## a-SiO<sub>2</sub> (4.1 OH/nm²), band of the symmetric C-H stretch of CH2 bonded to C and N (2 modes per cell) at the reacting site after the step O-H* + SiMe3(NEt2) → O-SiMe2(NEt2)* + CH4, 1.5 nm² cell
PBEsol results
remark: one small patch, and a learned potential made the glass; the product may have lower forms
average bond length for the stretching mode: 1.108 angstrom

## adsorbate-free Ir(111), band of the Ir-Si stretch of Si bonded to three C and Ir (mixed with the skeletal bend at Si bonded to three C and Ir; one mode per cell) at the reacting site before the step SiMe3* → SiMe2* + Me* (earlier: SiMe3(NMe2) dissociates at its bond to NMe2), 1.0 nm² cell
PBEsol results
average bond length for the stretching mode: 2.425 angstrom

## β-Si3N4(0001) with 6.0 OH and 6.0 NH per nm², band of the Si-O stretch of O bonded to Hf and Si (mixed with the Hf-O stretch of O bonded to Hf and Si; one mode per cell) at the reacting site after the step O-H* + HfCl4 → O-HfCl3* + HCl, 1.5 nm² cell
PBEsol results
remark: the product may have lower forms
average bond length for the stretching mode: 1.644 angstrom

## H-covered Si(001)-2×1, band of the Si-H stretch of SiH bonded to two Si and Sn (one mode per cell) at the reacting site before the step H* + H* → H2(g) (at neighbouring atoms of two dimers in one row (Si-H and Sn-H)), 2.4 nm² cell
r2SCAN+rVV10 results
average bond length for the stretching mode: 1.492 angstrom
Cartesian interatomic force constant along the bond: 16.2 eV/Å²

## adsorbate-free Ru(0001), band of the C-H stretch of CH3 bonded to N (the highest in wavenumber of 4 such; 2 modes per cell) at the reacting site after the step Ti(NMe2)4 → Ti(NMe2)3* + NMe2*, 1.0 nm² cell
r2SCAN+rVV10 results
remark: the product may have lower forms
average bond length for the stretching mode: 1.089 angstrom
Cartesian interatomic force constant along the bond: 30.2 eV/Å²

## α-Al<sub>2</sub>O<sub>3</sub>(0001) (hydroxylated, bridging OH: 15.3 nm⁻²), band of the O-H stretch of OH bonded to two Al (the higher in wavenumber of 2 such; 2 modes per cell) at the reacting site before the step O-H* + Ru(EtCp)2 → O-Ru(EtCp)* + EtCpH, 1.4 nm² cell
r2SCAN+rVV10 results
average bond length for the stretching mode: 0.957 angstrom
Cartesian interatomic force constant along the bond: 51.1 eV/Å²